First-principles data

| formula | symmetry | theory | frequency ω of the strongest infrared-active mode [cm^-1] | integrated intensity of the strongest infrared absorption band [km/mol] | total IR intensity [km/mol] | maximum polar-mode LO frequency ω_LO [cm^-1] |
|---|---|---|---|---|---|---|
| CH10AlFN2O6P2 | Cmcm | r²SCAN+rVV10 and r²SCAN | 3118 | 3181 | 19887 | 3276 |
| macedonite (TiPbO₃) | - | r²SCAN | 249 | 3526 | 7324 | 860 |
| cesium lead chloride (Cs₂PbCl₆) | Fm3̄m | r²SCAN+rVV10 and r²SCAN | 263 | 419 | 788 | 280 |
| cadmium zinc oxide (CdZn₄O₅) | I4̄m2 | r²SCAN | 355 | 2004 | 5292 | 545 |
| barium cobalt tin oxide (BaCo₂Sn₂O₇) | C2/m | r²SCAN+U and PBEsol+U | 289 | 1156 | 8612 | 771 |
| V₂OF₅ | P1 | r²SCAN+U and HSE06 | 534 | 1273 | 4499 | 866 |
| double perovskite RuYSr₂O₆ | - | r²SCAN and HSE06 | 522 | 2119 | 12571 | 733 |
| pyrochlore Ti₂Y₂O₇ | - | r²SCAN | 128 | 6718 | 19272 | 732 |
| Mg31NiO32 | Pm-3m | r²SCAN+U and HSE06 | 400 | 35855 | 37920 | 718 |
| KHoC₂O₆ | C2/c | r²SCAN | 1537 | 2656 | 7999 | 1660 |
| potassium selenide (K₂Se₃) | Cmc2₁ | r²SCAN+rVV10 and r²SCAN | 232 | 191 | 509 | 252 |
| lead feldspar (Al₂PbSi₂O₈) | C2/c | r²SCAN | 925 | 1343 | 9529 | 1151 |
| Rb2PtC2 | P-3m1 | r²SCAN | 550 | 175 | 400 | 554 |
| BiSbTe3 | P21/m | r²SCAN+rVV10 and r²SCAN | 68 | 1071 | 2480 | 171 |
| mercury zinc sulfide (HgZnS₂) | Pmc2₁ | r²SCAN | 223 | 369 | 1269 | 332 |
| calcium indium aluminum sulfide (CaInAlS₄) | Cmcm | r²SCAN | 426 | 624 | 2988 | 502 |
| SrB₄O₇ | Pmn2₁ | r²SCAN | 1012 | 1708 | 11781 | 1347 |
| SnBiSbO₆ | P3̄1c | r²SCAN | 395 | 2334 | 8591 | 671 |
| cadmium zinc sulfide (CdZnS₂) | Pmn2₁ | r²SCAN | 241 | 355 | 1104 | 337 |
| InGeTe₃ | P3̄1m | r²SCAN+rVV10 and r²SCAN | 108 | 336 | 765 | 241 |
| GaCu₂LaSr₂O₇ | Ima2 | r²SCAN and HSE06 | 327 | 1082 | 8370 | 720 |
| RuLa₂Ba₄SbO₁₂ | C2/m | r²SCAN and HSE06 | 545 | 3069 | 21798 | 714 |
| magnesium tantalum vanadium oxide (Mg₂TaVO₆) | R3 | r²SCAN+U and HSE06 | 406 | 1660 | 11126 | 813 |
| Cs2NaMnF6 | C2/m | r²SCAN+U and HSE06 | 535 | 455 | 1985 | 592 |